Simulation summary

Within DD-r2SCANH, C2H2N6 (P21/c) is found to have a difference between the lowest direct and fundamental band gaps (E_dir − Eg) in DD-r2SCANH of 0.11 eV. Within DD-r2SCANH with spin-orbit coupling, Mg2HgSe3 (Cc) is found to have a difference between the lowest direct and fundamental band gaps (E_dir − Eg) in DD-r2SCANH of 0.00 eV.